DFT results

* KLa4Ti12Bi18 (C2/m, monoclinic): r²SCAN+rVV10 density 9.03 g/cm³, energy above competing phases 5 meV/atom, cohesive energy 4.05 eV/atom, states at Fermi level 0.50 per eV per atom
* V6Ag3C4 (P-31m, trigonal): r2SCAN net moment 0.00 μB per atom
* Li6Sr2PbO6 (R-3, rhombohedral): PBEsol density 4.84 g/cm³, energy above competing phases 67 meV/atom
* (010)-oriented BaPtIn2 surface (Cmcm, orthorhombic): r2SCAN work function 2.23 eV
* ScRhSe (F-43m, cubic): r2SCAN computed band gap 0.00 eV
* (11-1)-oriented Ca4PrTb3Al4Te16 surface (P1, triclinic): r²SCAN+rVV10 surface energy 0.55 J/m²
* Ta2O5 (C2/m, monoclinic): HSE06 computed band gap 3.11 eV [measured: Ta2O5 (phase not stated): band gap 3.9 eV]
* Li2YPt3 (P6/mmm, hexagonal): r2SCAN volume 16.1 Å³ per atom
* CuV2O6 (P2_1/c, monoclinic): HSE06 (remark: the magnetic order is undecided) net moment 0.11 μB per atom
* (100)-oriented Ba2ZnP2 surface (Ibam, orthorhombic): r2SCAN ionization potential 2.57 eV
* Rb2LaSb4O12F (C2/m): r²SCAN+rVV10 energy above competing phases 47 meV/atom
* RbSc4Zr3N8 (P6_3/mmc, hexagonal): r2SCAN elongation of the equilibrium shape 1, share of the equilibrium shape on its main form of face 74 %, mean surface energy of the equilibrium shape 0.98 J/m²
* GaSbO3 (Pnma): HSE06+D3 energy of formation -1.54 eV per atom
* (100)-oriented inverse perovskite La3InO surface: r2SCAN adsorption energy of whole N2 in r2SCAN -2.67 eV
* ordered CdTe0.75S0.25 (I-42m, tetragonal): r²SCAN+rVV10 bulk modulus 47 GPa
* (01-13)-oriented Sc2C surface (P-3m1, trigonal): PBEsol surface energy 1.28 J/m²